[PBEsol on HSE06 geometries] 3C-SiC [F-43m, no. 216], substitutional vanadium impurity at the Si site, 3C polytype, charge 0, spin 1/2, about D2d symmetry, nucleus: Si with 4 C at 1.88 to 1.89 Å, 3.09 Å from the atom with the most spin, mean of 4 alike (remark: not a gapped ground state in this method): spin-up minus spin-down electron count in the atom's Voronoi cell = 0.002 electrons
[DD-PBE0 on HSE06 geometries] rutile SnO2, Al_Sn-In_Sn pair, charge -1, spin 1/2, about Cs symmetry, nucleus: Sn with 6 O at 2.05 to 2.07 Å, 4.83 Å from the atom with the most spin: spin-up minus spin-down electron count in the atom's Voronoi cell = 0.000 electrons
[DD-PBE0 on HSE06 geometries] GaN, Mn_Ga-Sn_Ga pair, charge +1, spin 2, about C1 symmetry, nucleus: Sn with 4 N at 2.02 to 2.05 Å, part of the defect, 3.27 Å from the atom with the most spin: spin-up minus spin-down electron count in the atom's Voronoi cell = 0.009 electrons
[DD-PBE0 on HSE06 geometries] baddeleyite-type HfO2, Lu_Hf-Cu_i pair, charge -1, spin 1/2, about C1 symmetry, nucleus: Lu with 7 O at 2.20 to 2.31 Å and 1 Cu at 2.64 Å, part of the defect, 2.64 Å from the atom with the most spin (remark: this charge is never the stable one): spin-up minus spin-down electron count in the atom's Voronoi cell = 0.001 electrons
[HSE06] HfSiO4 [I41/amd], Sc on Hf's site, charge +1, spin 1, about C1 symmetry, nucleus: Si with 4 O at 1.60 to 1.67 Å, 3.28 Å from the atom with the most spin (remark: a lower, rearranged state exists): spin-up minus spin-down electron count in the atom's Voronoi cell = -0.010 electrons, integrated s spin density inside the atomic PAW sphere = -0.003 electrons, p-orbital spin population in the atom's PAW sphere = -0.008 electrons, integrated d spin density inside the atomic PAW sphere = -0.001 electrons
[HSE06] ordered Hf0.5Zr0.5O2 [Pc, no. 7], La_Zr-Ta_Hf pair, polar orthorhombic phase, Hf and Zr in alternate (001) planes, charge -1, spin 1/2, about C1 symmetry, nucleus: Hf with 7 O at 2.05 to 2.26 Å, 3.83 Å from the atom with the most spin: spin-up minus spin-down electron count in the atom's Voronoi cell = 0.004 electrons, integrated d spin density inside the atomic PAW sphere = 0.003 electrons
[PBEsol on HSE06 geometries] GaP, O_P-V_Ga pair, charge 0, spin 1, about C3v symmetry, nucleus: Ga with 4 P at 2.36 to 2.39 Å, 2.36 Å from the atom with the most spin, mean of 6 alike: spin-up minus spin-down electron count in the atom's Voronoi cell = 0.022 electrons
[r2SCAN on HSE06 geometries] diamond cubic Si [Fd-3m], Ga on Si's site next to Pt on Si's site, charge 0, spin 1/2, about Cs symmetry, nucleus: Si with 4 Si at 2.35 to 2.36 Å, 5.99 Å from the atom with the most spin, mean of 2 alike: spin-up minus spin-down electron count in the atom's Voronoi cell = 0.019 electrons
[r2SCAN on HSE06 geometries] corundum (Al2O3), Os_Al center, charge +1, spin 1, about C1 symmetry, nucleus: O with 3 Al at 1.87 to 2.04 Å and 1 Os at 1.94 Å, 1.94 Å from the atom with the most spin (remark: not fully relaxed): spin-up minus spin-down electron count in the atom's Voronoi cell = 0.149 electrons
[HSE06] GaAs, Ga_As-Te_As pair, charge 0, spin 1/2, about Cs symmetry, nucleus: Ga with 3 As at 2.45 to 2.47 Å and 1 Ga at 2.56 Å, 2.56 Å from the atom with the most spin: spin-up minus spin-down electron count in the atom's Voronoi cell = 0.231 electrons, integrated s spin density inside the atomic PAW sphere = 0.034 electrons, p-orbital spin population in the atom's PAW sphere = 0.167 electrons, integrated d spin density inside the atomic PAW sphere = 0.012 electrons
[HSE06] wurtzite AlN [P63mc], Sr on Al's site, charge +2, spin 3/2, about Cs symmetry, nucleus: Al with 4 N at 1.84 to 1.91 Å, 1.91 Å from the atom with the most spin, mean of 4 alike (remark: the ground state is unsure): spin-up minus spin-down electron count in the atom's Voronoi cell = -0.005 electrons, integrated s spin density inside the atomic PAW sphere = -0.003 electrons, p-orbital spin population in the atom's PAW sphere = -0.006 electrons, integrated d spin density inside the atomic PAW sphere = 0.003 electrons
[PBEsol on HSE06 geometries] m-ZrO2, F_O-F_i pair, charge -1, spin 1/2, on the O site with 3 Zr at a mean 2.09 Å, about C1 symmetry, nucleus: Zr with 7 O at 2.05 to 2.21 Å, 4.08 Å from the atom with the most spin: spin-up minus spin-down electron count in the atom's Voronoi cell = 0.014 electrons